Simulation summary

Zn2Ga3AlIn2 (space group No. 71); DFT-PBEsol; softest optical mode frequency at q = 0 (negative if unstable) 22.68 cm^-1
InGa5P6 (space group No. 25); GFN1-xTB (tight binding); softest optical mode frequency at q = 0 (negative if unstable) 56.31 cm^-1
HfNi2Zn (space group No. 123); PET-OMat-S (machine-learned potential); softest optical mode frequency at q = 0 (negative if unstable) 113.5 cm^-1
Ca2ZnSi (space group Fm-3m); DFT-r2SCAN; softest optical mode frequency at q = 0 (negative if unstable) 114.5 cm^-1
BaAlGe (space group No. 187); DFT-PBEsol; softest optical mode frequency at q = 0 (negative if unstable) 48.73 cm^-1
BaPtIrGa2 (space group I-4m2); MACE-MPA-0 (machine-learned potential); softest optical mode frequency at q = 0 (negative if unstable) 71.78 cm^-1
Ta4Pd3Pt (space group Fmm2); MACE-MPA-0 (machine-learned potential); softest optical mode frequency at q = 0 (negative if unstable) 39.27 cm^-1
Ta3Pd (space group No. 223); SevenNet-0 (machine-learned potential); softest optical mode frequency at q = 0 (negative if unstable) 80.15 cm^-1